## Au1 Mn1 (space group P4/mmm, #123)
LDA+SOC results
calculated band gap: 0.00 eV
expt.: Au1 Mn1 (phase not stated): band gap = 0 eV (metallic, no gap)